{"formula": "GaSb/In0.375Ga0.625As0.5Sb0.5 heterostructure grown on GaSb(001)", "xc": "HSE06+SOC", "CBO (In0.375Ga0.625As0.5Sb0.5 − GaSb) [eV]": -0.515, "VBO (GaSb − In0.375Ga0.625As0.5Sb0.5) [eV]": 0.179, "computed E_g(GaSb) [eV]": 0.589, "computed E_g(In0.375Ga0.625As0.5Sb0.5) [eV]": 0.253}
{"formula": "La4O4Se3(100)/SmSI(0001) interface", "xc": "r2SCAN+rVV10 with HSE06 band edges", "remark": "4f levels left out", "VBO (La4O4Se3 − SmSI) [eV]": 1.64, "CBO (La4O4Se3 − SmSI) [eV]": 0.691}
{"formula": "SrTl(110) deposited on GaAs(110)", "xc": "r2SCAN+rVV10", "smallest cross-interface atomic separation [Å]": 3.11, "interface dipole (ID) [eV]": -1.42}
{"formula": "R-3m NaInS2(10-14) on Pnnm FeP2(101)", "xc": "r2SCAN+rVV10 with HSE06 band edges", "VBO (NaInS2 − FeP2) [eV]": -1.36, "CBO (NaInS2 − FeP2) [eV]": -0.174}
{"formula": "P4/mmm TiAl(101) on R3m Sb2TeSe2(0001)", "xc": "r2SCAN+rVV10", "smallest cross-interface atomic separation [Å]": 2.70}
{"formula": "Pd(111) contact on AgInO2(01-12)", "xc": "r2SCAN+rVV10 with HSE06 band edges", "remark": "this method failed a lab check: a barrier's change between two metals on one substrate", "Φ_Bn [eV]": 0.245, "Φ_Bp [eV]": 1.37}
{"formula": "Im-3m Mo(110) on C2/c BeP2(11-1)", "xc": "r2SCAN+rVV10", "remark": "this method failed a lab check: work of separation", "work of separation W_sep [J m⁻²]": 2.53}
{"formula": "F-43m GaP(111)B on R-3 BiI3(0001)", "xc": "r2SCAN+rVV10", "work of separation W_sep [J m⁻²]": 0.301, "smallest cross-interface atomic separation [Å]": 2.77, "interface dipole (ID) [eV]": 0.617}
{"formula": "Co3Al/a-Al2O3 interface", "xc": "r2SCAN with HSE06 band edges", "remark": "a learned potential made the glass; doubtful", "Φ_Bp [eV]": 4.35}
{"formula": "Rb2Se(111) deposited on WSe2(0001)", "xc": "r2SCAN+rVV10", "work of separation W_sep [J m⁻²]": 0.246, "smallest cross-interface atomic separation [Å]": 3.61, "interface dipole (ID) [eV]": -1.00}
{"formula": "Ca2MgNi16", "sg": "R3m", "xc": "r2SCAN", "mass density [g/cm^3]": 7.24, "decomposition energy ΔE_d (compound minus competing phases) [meV atom⁻¹]": 16, "cohesive energy [eV per atom]": 4.29, "DOS at E_F [per eV per atom]": 0.99}
{"formula": "bilayer with MoSe2 on top of PtSeS", "xc": "HSE06 with r2SCAN's spin-orbit shift", "computed E_g(PtSeS) [eV]": 2.11, "computed E_g(MoSe2) [eV]": 1.79}
{"formula": "AgInSe2O8", "sg": "C2/m", "xc": "r2SCAN", "bulk modulus B [GPa]": 40}
{"formula": "InTaO4(110)/ferroelectric orthorhombic HfO2(110) interface, lattice match 3", "xc": "r2SCAN+rVV10 with HSE06 band edges", "VBO (InTaO4 − HfO2) [eV]": -0.335, "CBO (InTaO4 − HfO2) [eV]": -1.02}
{"formula": "MgO2", "sg": "Pa-3", "xc": "r2SCAN", "atomic volume [Å³ per atom]": 9.4}
{"formula": "NbSi2(10-10) deposited on CoAl(110), lattice match 2", "xc": "r2SCAN+rVV10", "work of separation W_sep [J m⁻²]": 3.43, "smallest cross-interface atomic separation [Å]": 2.19, "ΔΦ (NbSi2 relative to CoAl) [eV]": -0.435}
{"formula": "B33 NiTi", "sg": "Cmcm", "xc": "r2SCAN", "computed bandgap energy [eV]": 0.00, "expt.": "NiTi (austenite, Pm-3m): band gap 0 eV (metallic, no gap)"}
{"formula": "Pmn21 Cu2HgSiSe4(010) on Fm-3m CaF2(111)", "xc": "r2SCAN+rVV10 with HSE06 band edges", "VBO (Cu2HgSiSe4 − CaF2) [eV]": 4.62, "CBO (Cu2HgSiSe4 − CaF2) [eV]": -3.83}
{"formula": "PtSn(10-11) deposited on TiO2(100) (P42/mnm)", "xc": "r2SCAN+rVV10", "remark": "this method failed a lab check: work of separation", "work of separation W_sep [J m⁻²]": 0.673}
{"formula": "tetragonal GeO2(100) deposited on SiS2(010)", "xc": "r2SCAN+rVV10", "work of separation W_sep [J m⁻²]": 0.194, "smallest cross-interface atomic separation [Å]": 3.22, "interface dipole (ID) [eV]": 0.141}
{"formula": "GaN with an a-Al0.7Ho0.3O1.5 overlayer", "xc": "r2SCAN with hybrid band edges", "remark": "a learned potential made the glass; 4f levels left out", "hole injection barrier [eV]": 1.21}
{"formula": "rhombohedral MoS2(0001) deposited on BaMg2P2(0001)", "xc": "r2SCAN+rVV10", "work of separation W_sep [J m⁻²]": 0.481, "smallest cross-interface atomic separation [Å]": 2.79, "interface dipole (ID) [eV]": 1.00}
{"formula": "MgO(100)/YCuO2(11-20) interface", "xc": "r2SCAN+rVV10 with HSE06 band edges", "VBO (MgO − YCuO2) [eV]": -1.06, "CBO (MgO − YCuO2) [eV]": 1.71}
{"formula": "Pm-3m BaZrO3(110) on P42/nmc Zn3P2(100), fit 2", "xc": "r2SCAN+rVV10 with HSE06 band edges", "VBO (BaZrO3 − Zn3P2) [eV]": -3.37, "CBO (BaZrO3 − Zn3P2) [eV]": 0.139}
{"formula": "K2PtCl6(110)/RuSi(110) interface", "xc": "r2SCAN+rVV10 with HSE06 band edges", "VBO (K2PtCl6 − RuSi) [eV]": -2.27, "CBO (K2PtCl6 − RuSi) [eV]": -0.0368}
{"formula": "MoCoB", "sg": "Pnma", "xc": "r2SCAN", "mass density [g/cm^3]": 9.11, "decomposition energy ΔE_d (compound minus competing phases) [meV atom⁻¹]": 5, "cohesive energy [eV per atom]": 5.90, "DOS at E_F [per eV per atom]": 0.26}
{"formula": "MgPdF6(11-20) deposited on TlBiTe2(10-11)", "xc": "r2SCAN+rVV10", "work of separation W_sep [J m⁻²]": 1.49, "smallest cross-interface atomic separation [Å]": 2.14, "interface dipole (ID) [eV]": 2.71}
{"formula": "Sr2Ta2O7(010)/CuGaSe2(101) interface, lattice match 2", "xc": "r2SCAN+rVV10 with HSE06 band edges", "VBO (Sr2Ta2O7 − CuGaSe2) [eV]": -2.56, "CBO (Sr2Ta2O7 − CuGaSe2) [eV]": 0.436}
{"formula": "TlBr(110)/cubic CdS(110) interface", "xc": "r2SCAN+rVV10 with HSE06 band edges", "VBO (TlBr − CdS) [eV]": -0.159, "CBO (TlBr − CdS) [eV]": -0.418}
{"formula": "ThO2(111) deposited on rhombohedral Al2O3(0001)", "xc": "r2SCAN+rVV10", "work of separation W_sep [J m⁻²]": 1.59, "smallest cross-interface atomic separation [Å]": 1.78, "interface dipole (ID) [eV]": -0.671}
{"formula": "In2ZnGeN4", "sg": "I-42m", "xc": "HSE06", "computed bandgap energy [eV]": 1.54}
{"formula": "T2-Ta5SiB2", "sg": "I4/mcm", "xc": "r2SCAN", "net spin moment [μB per atom]": 0.00}